Simulation summary

According to ωB97X-D3(BJ), gaseous nPrSH⁺ (doublet, cation of: 1-propanethiol) has a highest CH2 group spin population (Hirshfeld) of 0.10 and a Hirshfeld Nα − Nβ for the SH group of 0.85.